Simulation summary

compound & space group & case & method & result \\
\hline
Ag2BiO4 & P2/m & - & r²SCAN & V/N 17 Å³ per atom \\
CdZn4S5 & P3m1 & (11-20) surface & band alignment in G0W0 (on r2SCAN's bands) & quasiparticle ionisation energy (IE) from G_0W_0 6.88 eV; G0W0 electron affinity of the most stable surface 4.02 eV \\
monoclinic Ba$_{2}$ZnGa$_{2}$N$_{4}$ & P2$_{1}$/c & - & r²SCAN & V/N 16 Å³ per atom \\
hexagonal Na$_{3}$IrAu$_{2}$Sn$_{3}$ & P$\bar{6}$2m & (20$\bar{2}$1) surface & r²SCAN & surface energy γ 0.7 J/m² \\
triclinic ordered Ge$_{0.5}$Si$_{2.5}$N$_{4}$ & P$\bar{1}$ & - & r²SCAN & heat of formation -1.1 eV per atom \\
monoclinic Rb$_{4}$ZnTe$_{5}$ & C2/c & - & r2SCAN+rVV10 & calculated bandgap energy 1.6 eV \\
orthorhombic BeSiN$_{2}$ & Pca2$_{1}$ & - & r2SCAN, without spin-orbit coupling, over all directions & electron band mass 0.57 m₀ \\
orthorhombic LiHgGaS$_{3}$ & C222$_{1}$ & - & HSE & V/N 22 Å³ per atom \\
orthorhombic Sc$_{3}$As$_{2}$S & Immm & - & r2SCAN+rVV10 & volumetric mass density 4.52 g/cm^3; E$_{hull}$ (compound itself excluded from the hull) -5 meV atom⁻¹; cohesive energy 5.46 eV per atom; electronic DOS g(E$_{F}$) 0.28 per eV per atom \\
trigonal Y$_{2}$Co$_{3}$Si$_{6}$ & P$\bar{3}$m1 & - & r²SCAN & volumetric mass density 5.25 g/cm^3; E$_{hull}$ (compound itself excluded from the hull) 1 meV atom⁻¹; cohesive energy 5.25 eV per atom; electronic DOS g(E$_{F}$) 0.32 per eV per atom \\
hexagonal CaHgC$_{4}$ & P6/mmm & - & r2SCAN+rVV10 & incompressibility 105 GPa \\
hexagonal Ti$_{2}$BiAs & P6$_{3}$/mmc & - & r²SCAN & volumetric mass density 7.91 g/cm^3; cohesive energy 4.31 eV per atom; electronic DOS g(E$_{F}$) 0.394 per eV per atom \\
monoclinic Nb$_{4}$P$_{2}$S$_{21}$ & C2 & - & r2SCAN+rVV10 & V/N 23 Å³ per atom \\
MnFe3N4 & P-4m2 & - & r²SCAN & incompressibility 163 GPa \\
β-BaZn2As2 & I4/mmm & (103) surface & r²SCAN & surface energy γ 0.5 J/m² \\
Ca15Ge9O32 & P1 & - & r²SCAN & elastic modulus 115 GPa \\
tetragonal Fe$_{2}$IrAl$_{2}$ & I4/mmm & double counting: fixed, kelvin: 600 & r2SCAN+DMFT at 600 K with a fixed double counting, paramagnetic & band gap of the paramagnetic state from DMFT 0.0 eV; DMFT long-time local moment along one axis in the paramagnetic state, maximum over sites 1.22 μ_B; largest equal-time local moment ⟨m_z²⟩^(1/2) from dynamical mean-field theory (DMFT) 2.04 μ_B \\
orthorhombic Y$_{5}$CuAgBi & Fmmm & - & GGA-PBEsol & modulus of rigidity 26 GPa; elastic modulus 68 GPa \\
hexagonal NaNbSeS & P6$_{3}$mc & - & r2SCAN+rVV10 & magnetic moment 0.0 μB/atom \\
monoclinic Lu$_{4}$MgAl$_{6}$O$_{16}$ & C2/m & - & r²SCAN & V/N 12 Å³ per atom \\
rhombohedral Y$_{6}$Hf$_{7}$P$_{14}$ & R$\bar{3}$ & (21$\bar{3}$4) surface & r²SCAN & surface energy γ 0.8 J/m² \\
orthorhombic NaGaO$_{2}$ & Pnma & - & r2SCAN+rVV10 & E$_{hull}$ (compound itself excluded from the hull) 28 meV atom⁻¹ \\
Sc3V13C14 & R32 & interstitial H & r²SCAN & interstitial hydrogen binding energy 1.15 eV; change in cell volume induced by one extra hydrogen atom 0.5 Å³; change in total cell magnetisation on addition of one hydrogen atom 0.00 μ_B \\
trigonal Mg$_{2}$Sc$_{2}$Zr$_{6}$C$_{3}$N$_{7}$ & P$\bar{3}$m1 & dilute Cu impurity & r²SCAN & ΔH$_{sol}$(Cu) 2.04 eV; ΔH$_{sol}$(Cu) at saturation 2.18 eV; relaxation volume of the Cu solute 5.2 Å³; ΔH$_{sol}$(saturation) − ΔH$_{sol}$(elemental reference) 0.14 eV \\
cubic MgNiTe & F$\bar{4}$3m & - & r2SCAN+rVV10 & modulus of rigidity 52 GPa; elastic modulus 132 GPa \\
triclinic Y$_{11}$GeW$_{12}$O$_{48}$ & P1 & - & r2SCAN+U & volumetric mass density 7.17 g/cm^3; E$_{hull}$ (compound itself excluded from the hull) 93 meV atom⁻¹ \\
trigonal Gd$_{8}$Bi$_{2}$O$_{15}$ & P$\bar{3}$m1 & - & r²SCAN & heat of formation -3.2 eV per atom \\
trigonal HfMnAs$_{2}$ & P$\bar{3}$m1 & (01$\bar{1}$1) surface & r²SCAN & workfunction 4.2 eV \\
monoclinic ordered MgW$_{0.5}$Mo$_{0.5}$N$_{2}$ & Pm & - & r²SCAN & modulus of rigidity 145 GPa; elastic modulus 362 GPa \\
rhombohedral MgAl$_{4}$N$_{4}$ & R$\bar{3}$m & - & r²SCAN & volumetric mass density 3.17 g/cm^3; E$_{hull}$ (compound itself excluded from the hull) 187 meV atom⁻¹; cohesive energy 5.18 eV per atom \\
hexagonal ordered K$_{0.75}$Na$_{0.25}$ & P6$_{3}$/mmc & dilute Cu impurity & r²SCAN & ΔH$_{sol}$(saturation) − ΔH$_{sol}$(elemental reference) 0.00 eV \\
Li8Ca5MgSi4N12 & C2/m & (10-1) surface & r²SCAN & ionization energy 3.4 eV \\